Crystal & Case & Theory & Remark & Result \\
\hline
dissociation of adsorbed SiBr2Cl into adsorbed SiBrCl and adsorbed Br on the Si-terminated (021) surface of C49-TiSi2 (indexed with a < c < b) & - & r2SCAN+rVV10//rev-vdW-DF2 & the same calculation in rev-vdW-DF2 missed its lab check & reaction barrier measured from the adsorbed reactant 0.45 eV \\
CH3CO* dissociation into CH3* and CO* on Rh(111) & - & rev-vdW-DF2 & this method missed its lab check & reaction barrier measured from the adsorbed reactant 1.09 eV \\
the reaction Ru(C2H5)Cp(CO)2* → Ru(cyclo[CCHCHCHCH])(C2H5)(CO)2* + H* on Ru(0001) precovered with 3.8 NH per nm² & 1.59 nm² cell & RPBE//rev-vdW-DF2 & the barrier may be too high, as the path starts above the reactants' lowest state; the reactant is unbound in this method, so this means little & reaction barrier measured from the adsorbed reactant 0.57 eV \\
surface reaction Mo(NH)F3(ads) → Mo(HF)NF2(ads) on Mo/N-terminated β-Mo2N(001) & - & RPBE//rev-vdW-DF2 & - & reaction barrier measured from the adsorbed reactant 1.87 eV \\
the reaction MoO((CH3)3CN)* → Mo((CH3)3CN)* + O* on Mo(111) & - & rev-vdW-DF2 & this method missed its lab check & reaction barrier measured from the adsorbed reactant 1.19 eV \\
Al(CH3O)(CH3)2* → Al(CH3)2* + CH3O* on Al-terminated Al3Ta(110) & - & r2SCAN+rVV10//rev-vdW-DF2 & the same calculation in rev-vdW-DF2 missed its lab check & reaction barrier measured from the adsorbed reactant 0.83 eV; saddle-point energy with respect to the gaseous reactant -1.42 eV \\
the reaction CH2OH* → HCHO* + H* on Si-terminated CoSi2(111) & - & RPBE//rev-vdW-DF2 & - & reaction barrier measured from the adsorbed reactant 0.96 eV \\
CH2C(O)O* dissociation into CH2* and CO2* on Ni(111) & - & r2SCAN+rVV10//rev-vdW-DF2 & the same calculation in rev-vdW-DF2 missed its lab check & reaction barrier measured from the adsorbed reactant 0.81 eV \\
reaction Al(CH3CH(CH2)CH3)2Cl* → Al(CH3CH(CH2)CH3)Cl* + CH3CH(CH2)CH3* on Al-terminated θ-CuAl2(001) & - & r2SCAN+rVV10//rev-vdW-DF2 & the same calculation in rev-vdW-DF2 missed its lab check & reaction barrier measured from the adsorbed reactant 0.48 eV; saddle-point energy with respect to the gaseous reactant -1.20 eV \\
Ti(CH2)(a) → Ti(a) + CH2(a) on the TiN(100) surface terminated by both N and Ti & - & RPBE//rev-vdW-DF2 & - & reaction barrier measured from the adsorbed reactant 2.05 eV \\
*CH3CHCHCH2 → *CH2CHCHCH2 + *H over Ir(111) & - & r2SCAN+rVV10//rev-vdW-DF2 & the same calculation in rev-vdW-DF2 missed its lab check & reaction barrier measured from the adsorbed reactant 0.55 eV \\
the reaction CH3C(CH)CH2* → CH3C(CH)CH* + H* on W(110) & - & optB88-vdW//rev-vdW-DF2 & the same calculation in rev-vdW-DF2 missed its lab check & reaction barrier measured from the adsorbed reactant 0.36 eV \\
reaction MoHCp2* → MoCp2* + H* on Si-terminated tetragonal MoSi2(112) & - & r2SCAN+rVV10//rev-vdW-DF2 & the same calculation in rev-vdW-DF2 missed its lab check & reaction barrier measured from the adsorbed reactant 0.35 eV \\
surface reaction CH3O* → CH3* + O* on the Ni-terminated δ-Ni2Si(100) surface (axes b < a < c) & - & r2SCAN+rVV10//rev-vdW-DF2 & the same calculation in rev-vdW-DF2 missed its lab check & reaction barrier measured from the adsorbed reactant 1.40 eV \\
the reaction SiI2CH3* → SiICH3* + I* on Si-terminated TiSi(210) (axes b < c < a) & - & rev-vdW-DF2 & this method missed its lab check & reaction barrier measured from the adsorbed reactant 0.05 eV \\
reaction Zn(iPr-amd)* → Zn* + iPr-amd* on Cu(111) & iPr-amd: N,N'-diisopropylacetamidinate & r2SCAN+rVV10//rev-vdW-DF2 & the same calculation in rev-vdW-DF2 missed its lab check; the saddle has no imaginary mode on a rigid slab & reaction barrier measured from the adsorbed reactant 0.51 eV \\
CH3CH(CH3)CH3(a) → CH3CH(CH2)CH3(a) + H(a) on IrAl(110)-Al/Ir & - & r2SCAN+rVV10//rev-vdW-DF2 & the same calculation in rev-vdW-DF2 missed its lab check & reaction barrier measured from the adsorbed reactant 0.67 eV; saddle-point energy with respect to the gaseous reactant 0.10 eV \\
elementary step SiBr2I2* + * → SiBrI2* + Br* on TaSi2(10-12) with Si termination & - & rev-vdW-DF2 & this method missed its lab check; the path may rise further; only an estimate, as no saddle converged; further bonds break past the saddle & reaction barrier measured from the adsorbed reactant 0.23 eV; saddle-point energy with respect to the gaseous reactant -0.44 eV \\
loss of a C atom from CCCC* to the Ni/Si-terminated NiSi(111) surface, leaving CCC* + C* & - & optB88-vdW//rev-vdW-DF2 & the same calculation in rev-vdW-DF2 missed its lab check; the saddle has no imaginary mode on a rigid slab; the surface itself rearranges; the barrier may be too low, as DFT didn't follow the whole path; the barrier may be far too high, as the path may not begin at the reactant's lowest pose & reaction barrier measured from the adsorbed reactant 1.64 eV \\
CoSi(100) surface reaction SiI3N(C(CH3)(NCH(CH3)2))(CH(CH3)2) → SiI2N(C(CH3)(NCH(CH3)2))(CH(CH3)2) + I (Co/Si termination, all species adsorbed) & - & r2SCAN+rVV10//rev-vdW-DF2 & the same calculation in rev-vdW-DF2 missed its lab check; an adsorbate has partly split; a lower, chelated state may have been missed; only an estimate, as no saddle converged; the slab's lower magnetic state isn't used & reaction barrier measured from the adsorbed reactant 0.10 eV \\
CH2CH* dissociation into CH2* and CH* on Pt(111) & - & optB88-vdW//rev-vdW-DF2 & the same calculation in rev-vdW-DF2 missed its lab check & reaction barrier measured from the adsorbed reactant 1.60 eV \\